DFT results

ordered MgSe0.5S0.5 (P3m1), 4/4 superlattice; PET-OMAD-S (machine-learned potential); mean atomic volume: 24.3 A^3/atom
CuRhTi4 (P4/mmm); HSE06 hybrid DFT; calculated energy gap: 0.00 eV
Al2Ni5Co (I4/mmm); MEAM (force field); bulk modulus B0: 186 GPa
AlGaNAs (P3m1), under 9 GPa; r2SCAN+D3(BJ)-ATM; mean atomic volume: 15.2 A^3/atom
La2BiAs (R-3m); r2SCAN meta-GGA; formation energy per atom: -1.57 eV per atom
Lu3ScSe3O4 (Amm2); r2SCAN+D3(BJ)-ATM (remark: doubtful); direction-averaged n(0): 4.045
CuRuHf2 (Fm-3m); PBEsol+SOC; D(E) averaged from about 0.2 eV below to about 0.2 eV above EF: 0.747 states/eV per atom
Bi2CaO6 (P-31m); BLYP+D3(BJ) (remark: doubtful: it relaxed to a cell whose proportions differ from the given one's by over 8%); calculated energy gap: 0.36 eV
WBa2O5 (Pnma), +1% axial strain in the [001] direction; r2SCAN meta-GGA; strain energy Es: 0.609 meV/atom; uniaxial normal stress (compression negative): 1.238 GPa
MgCaRb2Sb2 (P-4m2); r2SCAN meta-GGA; electron effective mass: 0.19 m_0
Mo6SiAs (Pm-3); BLYP; calculated energy gap: 0.00 eV
ordered Ta0.75Nb0.25Se2 (R3m); vdW-DF3-opt2; mean atomic volume: 21.9 A^3/atom